First-principles data

According to r²SCAN, O diffusion along the coincidence interface of Cu(111) with Al-terminated wurtzite AlN(0001) (matched at 13:9 surface cells, rotated by 13.9°, AlN strained by -2.2% and -2.2%) (remark: this method missed its lab check; an idealized interface) has a substitutional oxygen energy relative to the most stable oxygen state there of 0.62 eV and a relative energy of interstitial O, referenced to the most stable O state there of 0.00 eV. According to PBEsol, O diffusion along the Σ17 (410)[001] symmetric tilt grain boundary in fcc Cu (remark: the same calculation in r2SCAN missed its lab check) has a substitutional oxygen energy relative to the most stable oxygen state there of 0.35 eV and a relative energy of interstitial O, referenced to the most stable O state there of 0.00 eV.